Computed values

At the PET-MAD-S 1.6 (machine-learned potential) level, Ta7Pt (space group I4/mmm, No. 139) (under uniaxial strain of -1.5% in the [100] direction) (remark: without LO-TO splitting) shows a top optical phonon of 170 cm⁻¹.
At the PET-OMat-S (machine-learned potential) level, ordered Mg0.25Cd0.75S (space group C2/m, No. 12) (fixed MgCd3Se4 cell) (remark: without LO-TO splitting) shows a top optical phonon of 284 cm⁻¹.
At the PBEsol level, NiMoO3 (space group R-3, No. 148) (+2% isotropic strain within the (0001) plane) (remark: without LO-TO splitting) shows a top optical phonon of 606 cm⁻¹.
According to PBEsol, TiTaN2 (space group P-3m1) (remark: without LO-TO splitting) has a top optical phonon of 547 cm⁻¹.
According to r2SCAN, MnCo2Zn4 (space group R-3m, No. 166) (remark: without LO-TO splitting) has a top optical phonon of 248 cm⁻¹.
At the r2SCAN level, ordered Mg0.5Cd0.5GeAs2 (space group I-4, No. 82) (under uniaxial strain of -1% in the [100] direction) (remark: without LO-TO splitting) shows a top optical phonon of 297 cm⁻¹.
At the rVV10 level, GeAs2S2Te2 (space group R3m) (remark: without LO-TO splitting) shows a top optical phonon of 254 cm⁻¹.
At the LDA level, Cu2HgSiSe2Te2 (space group C2) (remark: doubtful: differences from other cells or methods may come from unequal k-meshes, smearings or other settings; without LO-TO splitting) shows a top optical phonon of 384 cm⁻¹.
At the PBEsol level, Hf2PtNiGe2 (space group R3m, No. 160) (fixed Ti2PtNiGe2 cell) (remark: without LO-TO splitting) shows a top optical phonon of 297 cm⁻¹.
At the r2SCAN level, Al5N3O3 (space group Pmm2, No. 25) (remark: without LO-TO splitting) shows a top optical phonon of 1026 cm⁻¹.
According to PBEsol, ordered Sn0.5Si0.125Ge0.375 (space group Pmm2, No. 25) (shear strain of +6.75% between the [001] and [100] directions) (remark: without LO-TO splitting) has a top optical phonon of 334 cm⁻¹.
At the PET-OMAD-S+D3(BJ) (machine-learned potential) level, BaBi2O4 (space group C2/m, No. 12) (+2.4% isotropic strain within the (100) plane) (remark: without LO-TO splitting) shows a top optical phonon of 635 cm⁻¹.
At the EAM (force field) level, WCu5 (space group R32, No. 155) (remark: without LO-TO splitting) shows a top optical phonon of 255 cm⁻¹.
At the HSE06+D3(BJ) level, alpha-stannous oxide (under uniaxial strain of -3% in the [110] direction) (remark: without LO-TO splitting) shows a top optical phonon of 550 cm⁻¹.
According to PBEsol, Pt3Au2 (space group R-3m, No. 166) (shear strain of +3% between the [11-20] and [0001] directions) (remark: without LO-TO splitting) has a top optical phonon of 175 cm⁻¹.
At the PBEsol level, MgCd3Hg2Te6 (space group P3m1, No. 156) (remark: without LO-TO splitting) shows a top optical phonon of 258 cm⁻¹.